[GGA-PBEsol] cubic Co4 Nb1 Ta1 (F-43m): density of states N(E) averaged over approximately E_F ± 0.2 eV = 1.502 states/eV per atom, spin polarization near the Fermi level = -5.84 %